[r2SCAN molecular dynamics] pristine α-Al2O3(0001), recoil ejection of Al from the surface, PKA: outermost Al, 3 Al-O bonds to the surface, polar angle 25° from the outward normal, random unblocked azimuth, 1.37 nm² cell, 0 K (remark: not checked against measurements; it probably comes clear as an ion, and the cost of making it neutral is counted): outward kinetic energy of escaped aluminum (estimated, 18.42 eV recoil) = 0.30 eV
[PBEsol ΔSCF on r2SCAN+rVV10 geometries] HfO2(-111) (monoclinic, fluorinated, F coverage 18.3 nm⁻²), surface Hf atom (bonded to 3 O and 4 F, and to S of the adsorbate; 2.1 Å below the adsorbate-free surface's top heavy atom) beside intact adsorbed BuSH, adsorbed at an areal density of 0.76/nm² (remark: its lab check passed, but had no case like this; the surface is metastable, as it has a lower form; its calibration, in a metal, may not carry over; a bond of the surface opens; less sure, as electrons probably drifted into a level that the hole pulls down; less sure for a transition metal in a compound): E_B(Hf 4f7/2) (adsorbate-free surface E_vac = 0, calibrated to one experimental line) = 24.09 eV
[r2SCAN meta-GGA] amorphous In-Ga-Zn oxide (In:Ga:Zn = 2:3:1), O atom (bonded to 4 In; 2.98 Å from the defect) at an O vacancy with one H 2.5 Å away (charge -1; as H on metal; the missing O was bonded to 2 In, 1 Ga and 1 Zn; the metals nearest to the vacant site are In at 1.6 Å, Ga at 1.7 Å, Zn at 2.3 Å, In at 2.6 Å and In at 3.5 Å) (remark: such values missed their lab check; a learned potential made the glass; metals trap two of the electrons, and in HSE06 such forms are almost never as stable as charge +1): ¹⁷O quadrupolar coupling constant C_Q = -2.28 MHz, asymmetry parameter of the nuclear quadrupole interaction = 0.21
[HSE06 on r2SCAN geometries] CdTe (space group F-43m) doped with 4.5×10²⁰ cm⁻³ Sb occupying 3.12% of the Te sublattice, neutral dopant repeated periodically, cell clamped at the dopant-free r2SCAN+rVV10 lattice, SO coupling ignored (remark: not checked against measurements): Fermi energy measured down from the top of the valence band in the dopant-free host with as many holes and a uniform neutralizing background = 0.133 eV
[r2SCAN meta-GGA] cubic scandium oxide, interstitial H next to F incorporated on the O sublattice (H_i–F_O), charge 0, C1 symmetry, atom: the defect's H, with 4 Sc and 6 O as neighbours: largest principal self-force constant with all other atoms frozen = 7.12 eV/Å², intermediate principal value of the onsite force-constant tensor Φ_ii (all other atoms clamped) = 5.62 eV/Å², on-site force constant along the softest direction (all other atoms fixed) = 2.90 eV/Å², H − D isotopic difference in harmonic zero-point vibrational energy (ZPVE) = 63 meV
[ωB97M-V/SMD//B3LYP-D4 with no outer waters] aqueous conversion of [Zr(C6H5O)(OH)(H2O)6]²⁺ (dodecahedral, singlet, ligand bound by 1 phenolic O) to [Zr(C6H5O)(OH)(H2O)4]²⁺ (octahedral, singlet, ligand bound by 1 phenolic O), balanced by liquid water; ligand, in any protonation state: phenolate (remark: not checked against measurements): standard Gibbs free energy change at 25 °C = 1.8 kJ/mol
[r2SCAN meta-GGA] MgO [Fm-3m], interstitial O, net spin 1 μB at charge -1 and 0 μB at charge -2 (remark: one charge is never the lowest (negative U); such values missed their lab check): structural relaxation energy of the q = -1 state from the atomic positions of the q = -2 state = 2.10 eV, structural relaxation energy of the q = -2 state from the atomic positions of the q = -1 state = 2.56 eV
[LAK with a full core hole on r2SCAN geometries] amorphous In-Zn oxide (In:Zn = 1:3), O atom (neighbours Zn at 1.90 Å (which has 3 O), Zn at 2.01 Å (4 O), Zn at 2.02 Å (4 O), Zn at 2.04 Å (4 O); 2.41 Å from the defect) at an O vacancy (charge +2; the missing O was bonded to 4 Zn; nearest metals Zn at 1.9 Å, Zn at 2.1 Å, Zn at 2.4 Å, Zn at 2.9 Å and Zn at 2.9 Å), 1 eV broadening, energy scale calibrated to ZnO's measured peak (remark: such values missed their lab check; a learned potential made the glass): E_onset (O K-edge, σ = 0.25 Mb) = 531.80 eV, absorption-weighted mean photon energy ⟨E⟩ at the O K edge from 528 to 548 eV = 538.58 eV, X-ray absorption peak energy E_p (O K edge, 1st of 4 peaks) = 534.6 eV, position of the 2nd of 4 oxygen K-edge absorption peaks = 539.8 eV, O K-edge XANES peak position (peak 3 of 4) = 542.7 eV, O K-edge XANES peak energy (peak 4 of 4) = 547.0 eV
[G0W0@ωB97X-D3(BJ)//ωB97X-D3(BJ)] gaseous Ta(OMe)2, name: dimethoxotantalum (remark: not checked against measurements; a ground state's spin is unsure): electron binding energy of occupied level 1, numbered downward from the highest with degenerate levels taken together = 6.5 eV, electron binding energy of occupied level 2, numbered downward from the highest with degenerate levels taken together = 7.1 eV, electron binding energy of occupied level 3, numbered downward from the highest with degenerate levels taken together = 7.3 eV, electron binding energy of occupied level 4, numbered downward from the highest with degenerate levels taken together = 10.9 eV, electron binding energy of occupied level 5, numbered downward from the highest with degenerate levels taken together = 11.7 eV, electron binding energy of occupied level 6, numbered downward from the highest with degenerate levels taken together = 14.9 eV
[r2SCAN on r2SCAN+rVV10 geometries] M-phase (P21/c) Hf0.5Zr0.5O2 (-111) film with 6 layers of metal ions and vacuum on both sides, Hf and Zr in alternate planes, with 2 H2O taken up on each face, doped with 1 Si for Hf per 44 Å² cell, dopants in the middle layers (remark: not checked against measurements): E_sol (α-cristobalite in, m-HfO2 out) = 2.150 eV per Si
[HSE06 hybrid DFT] ordered Hf0.5Zr0.5O2 [Pc, No. 7], W incorporated on the Hf sublattice next to Al incorporated on the Zr sublattice (W_Hf–Al_Zr), polar orthorhombic phase, Hf and Zr in alternate (001) planes, charge +2, spin 1/2, about C1 symmetry, nucleus: W with 7 O at 1.83 to 2.20 Å, part of the defect, 3.27 Å from the atom with the most spin (remark: transition-metal guests' couplings missed their lab check; the PAW potential made test molecules' isotropic parts too large; the isotropic part lacks core polarization; in a test radical the isotropic part was over 25% off the all-electron value): principal ¹⁸³W hyperfine coupling constant (smallest in magnitude) = -1.32 MHz, ¹⁸³W hyperfine tensor principal value of intermediate magnitude = -1.81 MHz, largest-magnitude principal value of the ¹⁸³W hyperfine tensor = -1.95 MHz
[BEEF-vdW on rev-vdW-DF2 geometries] bare TiN(100), ordered monolayer of the alcohol C8H18O (R-OH → RO* + ½ H2, R = octyl), 3.2 molecules per nm², 2 per cell (remark: not checked against measurements): per-molecule reaction energy ΔE_r (from the uncoated surface and gaseous reactant, ΔE_r < 0 favorable) = -1.59 eV, substrate work function before coating = 3.15 eV
[RPBE ΔSCF on r2SCAN+rVV10 geometries] Ir(111) (clean surface), surface Ir atom (bonded to 9 Ir, and to O of the adsorbate; 0.1 Å above the adsorbate-free surface's top heavy atom; one of 5 alike) beside the adsorbed product of the step RuO4 → RuO3* + O*, adsorbed at an areal density of 0.98/nm² (remark: its lab check passed, but had no case like this; the product may have lower forms): binding energy of the Ir 4f7/2 photoemission line (zero at the Fermi level, calibrated using one measured line) = 60.63 eV, XPS chemical shift of Ir 4f7/2 from the substrate component = -0.18 eV
[r2SCAN with a full core hole] reduced-density amorphous InGaZnO4 (ρ = 5.24 g cm⁻³), O atom (neighbours Ga at 1.83 Å (which has 4 O), In at 1.99 Å (4 O), Zn at 2.04 Å (4 O); 2.85 Å from the defect) at an O vacancy (charge 0; the missing O was bonded to 2 In and 1 Zn; nearest metals In at 1.8 Å, Zn at 2.1 Å, In at 2.5 Å, Ga at 3.1 Å and Ga at 3.6 Å), spectrum broadened by 1 eV, photon energies calibrated using the experimental ZnO peak (remark: such values missed their lab check; a learned potential made the glass): E_onset (O K-edge, σ = 0.25 Mb) = 530.75 eV, absorption-weighted mean photon energy ⟨E⟩ at the O K edge from 528 to 548 eV = 538.47 eV, X-ray absorption peak energy E_p (O K edge, 1st of 4 peaks) = 531.3 eV, position of the 2nd of 4 oxygen K-edge absorption peaks = 535.2 eV, O K-edge XANES peak position (peak 3 of 4) = 539.0 eV, O K-edge XANES peak energy (peak 4 of 4) = 541.2 eV
[HSE06 hybrid DFT] HfSiO4 [I41/amd], Ge on Hf's site, charge +1, spin 1/2, about C1 symmetry, nucleus: O with 1 Si at 1.68 Å, 1 Ge at 1.93 Å and 1 Hf at 2.37 Å, 2.62 Å from the atom with the most spin: ¹⁷O principal hyperfine coupling constant (smallest in magnitude) = -2.86 MHz, oxygen-17 hyperfine interaction tensor eigenvalue with the middle absolute value = -2.97 MHz, ¹⁷O HFC principal value A_ii (greatest in magnitude) = -13.6 MHz, core correction A_1c to the ¹⁷O Fermi-contact hyperfine coupling = 2.56 MHz
[PBEsol on HSE06 geometries] diamond cubic Si [Fd-3m], Au on Si's site next to interstitial vanadium (V, which isn't a vacancy), charge +1, spin 1/2, about C2v symmetry, nucleus: Si with 4 Si at 2.36 to 2.37 Å, 4.73 Å from the atom with the most spin, mean of 2 alike (remark: the ground state is unsure; may be spin-contaminated; the isotropic part lacks core polarization): ²⁹Si Fermi contact term = 13.9 MHz, anisotropic part b of the silicon-29 hyperfine interaction (where A∥ = a + 2b) = 2.03 MHz
[r2SCAN+rVV10] unsupported slab model of β-Ga2O3(-201) built from 6 cation layers of the C2/m crystal, O-rich ending with 2 added O per face as peroxide per 45 Å² cell, 2×1, hkl relative to a 12.2 Å × 3.0 Å × 5.8 Å cell (remark: not checked against measurements; the k-mesh can miss a band edge): electron affinity from the bulk CBM, averaged over both surfaces = 6.83 eV
[HSE06 hybrid DFT] hydrogen interstitial (H_i) in a-In-W-Zn-O with In:W:Zn = 3:1:2, Δμ = 0 relative to ½H2, E_F = CBM, sample 5 with 155 atoms (remark: a learned potential made the glass; not checked against measurements): formation energy E^f[X^q] of the lowest-energy site, q = +1 = -0.58 eV, minimum formation energy across sites in the -1 charge state, excluding non-hydride configurations at -1 = 0.01 eV
[G0W0@ωB97X-D3(BJ)//ωB97X-D3(BJ)] gaseous MoOCl(NMe2), name: chloro(dimethylamido)oxomolybdenum (remark: not checked against measurements; a ground state's spin is unsure): electron binding energy of occupied level 1, numbered downward from the highest with degenerate levels taken together = 7.9 eV, electron binding energy of occupied level 2, numbered downward from the highest with degenerate levels taken together = 8.7 eV, electron binding energy of occupied level 3, numbered downward from the highest with degenerate levels taken together = 9.6 eV, electron binding energy of occupied level 4, numbered downward from the highest with degenerate levels taken together = 10.2 eV, electron binding energy of occupied level 5, numbered downward from the highest with degenerate levels taken together = 11.3 eV, electron binding energy of occupied level 6, numbered downward from the highest with degenerate levels taken together = 11.3 eV
[ωB97M-V without VV10//ωB97X-D3(BJ)] gaseous GaCp3, name: tris(cyclopentadienyl)gallium (remark: not checked against measurements): rotationally averaged electronic polarisability in the static limit = 29.4 Å³
[r2SCAN meta-GGA] ruthenium dioxide (RuO2) [P42/mnm, No. 136], rutile-type lattice, shear plane (001), shear direction [010], with relaxation of all other stresses: ΔV/V_0 at shear strain γ = 21% = -2.0 %, ΔV/V_0 at shear strain γ = 24.5% = -2.8 %, ΔV/V_0 at shear strain γ = 28% = -3.7 %, ΔV/V_0 at shear strain γ = 31.5% = -4.7 %, ΔV/V_0 at shear strain γ = 33.7% = -5.4 %, ΔV/V_0 at shear strain γ = 35% = -5.9 %
[RPBE] Cu2Al3 [P-3m1, No. 164], vacant Al site next to interstitial O (Va_Al–O_i), vacancy at the 1a Wyckoff position of Al (remark: not checked against measurements; a lower pair with a displaced host atom isn't counted; only metastable, as the same atoms are lower as a pair): defect formation energy relative to the lowest-energy O site at the Cu-rich limit where a native defect becomes spontaneous = 1.07 eV, defect formation energy relative to the lowest-energy O site at the Al-rich limit where a native defect becomes spontaneous = 1.57 eV, defect formation energy relative to the lowest-energy O site, with chemical potentials halfway between their extremes = 1.30 eV
[HSE06 hybrid DFT] near-interface O interstitial in Si2N2O/Si(001), 0.6 Å from interface 2 into the Si, q = 0: bonded to 2 Si, q = -2: bonded to 2 Si (remark: one site in one model; one charge is only metastable; the defect moves or rebonds away from this site; this method missed its lab check; includes rebonding): vertical charge transition level above the Si VBM (charge -1 → 0) = 0.19 eV, reorganization energy in the final charge state, q = -1 → 0 = 3.99 eV, configuration-coordinate difference ΔQ between the 0 and -1 charge states = 19.6 amu^½ Å
[HSE06 on r2SCAN geometries] amorphous multicomponent oxide with In, Ga and Zn cations in a mole ratio of 2:1:3, In atom (bonded to 6 O at 2.10 to 2.53 Å), quenched structure 7, no defects (remark: such values missed their lab check, which had only other elements; a learned potential made the glass): QCC C_Q for In-115 = 174 MHz
[r2SCAN + T-matrix and Boltzmann transport] 4H-silicon carbide, La incorporated on the C sublattice (La_C), 4H polytype, hexagonal C site, charge state +3, La relaxed off-center, free-carrier scattering neglected, defect concentration 1×10²⁰ cm⁻³ (remark: this method missed its lab check on dopants that give free carriers; the defect's scattering is probably a little low): 300 K lattice thermal conductivity k_⊥c = 104 W/(m·K), κ_L ∥ c at 300 K = 93.4 W/(m·K)
[HSE06 on r2SCAN+rVV10 geometries] magnesium- and zirconium-codoped wurtzite AlN, with 8.33% and 8.33% of cation sites occupied, respectively, film orientation (0001), -2% biaxial strain, single quasi-random Al40Mg4Zr4N48 supercell, lowest unconstrained path located for switching 48 formula units: calculated band gap (at the transition state) = 3.41 eV
[r2SCAN+rVV10] uncovered Co(0001) surface, reaction AlMe2(OiPr) → AlMe(OiPr)* + Me* (dissociative adsorption), 0.84 nm² supercell (remark: this method missed its lab check on barriers; a higher saddle may lie on the way; the saddle covers only a later part of the step; the saddle covers only part of the step): reverse barrier = 0.22 eV
[HSE06 hybrid DFT] h-boron nitride [P63/mmc, No. 194], interstitial H next to a N-on-B antisite (H_i–N_B), at the measured lattice, charge -2, spin 1/2, about C1 symmetry, nucleus: B with 4 N at 1.48 to 1.51 Å, 1.5 Å from the atom with the most spin: C_Q(¹¹B) = -1.06 MHz, nuclear quadrupole coupling asymmetry η = 0.42, atomic spin population (Voronoi partitioning) = -0.001 electrons, N_s↑ − N_s↓ in the atom's PAW sphere = -0.003 electrons, local p-channel spin population (PAW-sphere projection) = -0.006 electrons
[r2SCAN meta-GGA] amorphous multicomponent oxide with In, Ga and Zn cations in a mole ratio of 1:2:1, O atom (bonded to 2 Ga and 1 Zn; 2.66 Å from the defect) at an O vacancy holding two H (charge +2; as one H on metal and a hydroxyl; the missing O was bonded to 2 In, 1 Ga and 1 Zn; nearest metals Zn at 2.0 Å, In at 2.2 Å, In at 2.3 Å, Ga at 2.5 Å and In at 3.4 Å) (remark: such values missed their lab check; a learned potential made the glass): ¹⁷O quadrupolar coupling constant C_Q = 4.61 MHz, asymmetry parameter of the nuclear quadrupole interaction = 0.73
[r2SCAN meta-GGA] a-In-Ga-O (cation ratio In:Ga = 2:1), O atom (bonded to 4 In; 1.94 Å from the defect) at an O vacancy (charge +2; the missing O was bonded to 2 In and 1 Ga; nearest metals In at 2.0 Å, In at 2.1 Å, Ga at 2.4 Å, In at 2.9 Å and Ga at 3.4 Å) (remark: not checked against measurements; a learned potential made the glass; includes a lasting rearrangement of the glass; without the cell's charged background, about 0.2 eV higher per unit of positive charge; with the core hole its sign may differ): O 1s binding energy shift in the initial-state approximation, relative to the O mean in the pristine film = -0.46 eV, O 1s binding energy shift in the initial-state approximation, relative to the same atom without the defect = -0.08 eV
[LAK on r2SCAN geometries] amorphous In-Ga-Zn oxide (In:Ga:Zn = 3:2:1), O atom (bonded to 1 In, 1 Ga and 2 Zn; 2.92 Å from the defect) at interstitial H (charge -1; as H on metal; nearest metals Zn at 1.7 Å, Zn at 1.8 Å, Ga at 3.1 Å, Zn at 3.1 Å and Ga at 3.2 Å) (remark: such values missed their lab check; a learned potential made the glass; usually not the lowest form at this charge): ¹⁷O quadrupolar coupling constant C_Q = 1.54 MHz
[RPBE ΔSCF on r2SCAN+rVV10 geometries] bare, unpassivated (001) surface of the C54 polymorph of TiSi2, surface Si atom (bonded to Si and 4 Ti, and to 2 C and Co of the adsorbate; level with the adsorbate-free surface's top heavy atom) beside intact adsorbed dicobalt hexacarbonyl tert-butylacetylene, adsorbed at an areal density of 0.64/nm² (remark: its lab check passed, but had no case like this; the thin slab distorts; the surface is metastable, as it has a lower form; partly dissociated, with a bond stretched by over 18%): binding energy of the Si 2p3/2 photoemission line (zero at the Fermi level, calibrated using one measured line) = 99.74 eV, XPS chemical shift of Si 2p3/2 from the substrate component = 0.66 eV